Simulation summary

According to r2SCAN meta-GGA, an O atom (neighbours Zn at 1.89 Å (which has 4 O), Zn at 1.94 Å (3 O), In at 2.05 Å (4 O), Zn at 2.33 Å (5 O); 3.89 Å from the defect) at an O vacancy with one H 2.7 Å away (charge -1; as H on metal; the missing O was bonded to 1 In and 3 Zn; the metals nearest to the vacant site are In at 1.4 Å, Zn at 2.2 Å, Zn at 2.4 Å, Zn at 3.0 Å and In at 3.2 Å) in amorphous InGaZnO$_4$ (remark: not checked against measurements; a learned potential made the glass; metals trap two of the electrons, and in HSE06 such forms are almost never as stable as charge +1; includes a lasting rearrangement of the glass; without the cell's charged background, about 0.2 eV higher per unit of positive charge; with the core hole its sign may differ) has an O 1s binding energy shift in the initial-state approximation, relative to the O mean in the pristine film of -0.67 eV and an initial-state ΔBE(O 1s) vs. the same atom without the defect of -0.78 eV. At the harmonic transition-state theory on r²SCAN+rVV10//rev-vdW-DF2 level, CH$_3$OH* to CH$_3$* + OH* conversion on an acac-precovered Ir(111) surface (1.9 acac per nm²) (1.61 nm² cell, acac: acetylacetonate) (remark: the same calculation in rev-vdW-DF2 missed its lab check on clean surfaces' barriers; the barrier may be too high, as the path starts above the reactants' lowest state; only an estimate, as no saddle converged) shows a decadic logarithm of the forward rate coefficient in s⁻¹ at 200 °C of -9.0, a decadic logarithm of the forward rate coefficient in s⁻¹ at 300 °C of -5.1, a decadic logarithm of the forward rate coefficient in s⁻¹ at 400 °C of -2.3, a log10 k$_b$ (s⁻¹ per site, unit coverages) at 300 °C of -7.8 and a log10 γ (reaction probability per gas-phase collision with the surface, no blocking by the layer, 300 °C) of -13.9.